Within HSE06 on r2SCAN geometries, a Zn atom (bonded to 4 O and 1 H; to 4 O without the defect; 2.08 Å from the defect) at an O vacancy with one H 3.6 Å away (charge -1; as H on metal; the missing O was bonded to 1 Ga and 3 Zn; the metals nearest to the vacant site are Zn at 1.2 Å, Ga at 1.6 Å, Zn at 2.4 Å, Ga at 3.0 Å and Ga at 3.5 Å) in amorphous In-Ga-Zn-O (In:Ga:Zn = 1:3:2) (remark: such values missed their lab check; a learned potential made the glass; metals trap two of the electrons, and in HSE06 such forms are almost never as stable as charge +1) is found to have an electric quadrupole interaction constant C_Q(⁶⁷Zn) of 27.8 MHz.

MgZnO2 (Pmc21) with Sn on 6.25% of the Zn sites (1.3×10²¹ cm⁻³) (ordered alloy, periodic array of neutral dopants, at the undoped r2SCAN lattice, no spin-orbit coupling) was studied in LAK on r2SCAN geometries (remark: not checked against measurements), where its doping shift ΔE_v of the lowest-energy component of the split VB edge equals -0.249 eV, its Bloch spectral weight of the lowest level of the split VBM equals 7 %, its dopant-induced energy shift of the second-lowest-lying state split from the valence-band edge equals 0.010 eV and its SW of the 2nd-lowest VBM sublevel equals 77 %.

Within HSE06 (partly with r2SCAN force constants) + T-matrix and Boltzmann transport, a phosphorus-for-tellurium substitution (P_{Te}) in ZnTe (charge -1, defect conc. 1E20 cm-3, w/o free-carrier scattering) (remark: the same calculation in r2SCAN missed its lab check on dopants that give free carriers) is found to have an average inverse relaxation time for phonon-defect scattering at 0.5 THz (mass term only) of 0.049 ns⁻¹, an average inverse relaxation time for phonon-defect scattering at 1 THz (mass term only) of 0.90 ns⁻¹, an average inverse relaxation time for phonon-defect scattering at 1.5 THz (mass term only) of 6.9 ns⁻¹ and an average inverse relaxation time for phonon-defect scattering at 2 THz (mass term only) of 25 ns⁻¹.

The reaction HCl(g) → HCl(surface, split or whole) on α-cristobalite SiO₂(101), reconstructed and bearing NH₂, with 0.6 HCl nm⁻² adsorbed (1.63 nm² surface cell) was studied in rev-vdW-DF2//r2SCAN+rVV10 (remark: not checked against measurements; the surface is metastable, as it has a lower form), where its cumulative average reaction energy up to this coverage, starting from zero equals -0.63 eV.